Simulation summary

WO3 [P21/c] | G0W0 with spin-orbit coupling | computed energy band gap 3.24 eV [experiment: WO3 (phase not stated): band gap 2.8 eV (orthorhombic)]